DFT results

According to rVV10, Hf₂WS₅Te in #156 has a bulk modulus of 40 GPa.

According to r2SCAN meta-GGA, B₄BiAsSb₂ in #38 (+0.8% isotropic strain within the (001) plane) has a volume of 17.8 Å³/atom.

According to r2SCAN meta-GGA, Ac2SeTeF2 in P-3m1 has a bulk modulus of 73 GPa.

At the PET-MAD-S 1.6+D3(BJ) (machine-learned potential) level, FrK₂AgAu₂As₂ in #12 shows a bulk modulus of 26 GPa.